Calculated properties

Calculations on BeZn4S5 (I-4m2) with PET-OMAD-S+D3(BJ) (machine-learned potential) (remark: without LO-TO splitting) yield a top optical phonon of 577 cm⁻¹.